Calculated properties

Q: What does rev-vdW-DF2 give for HNEtMe adsorbed on bare cubic TaN(100), distorted (molecularly adsorbed at 0.65 per nm²) (remark: the thin slab distorts; the surface is metastable, as it has a lower form)?
A: The shortest N-Ta bond length between adsorbate and surface is 2.36 angstrom.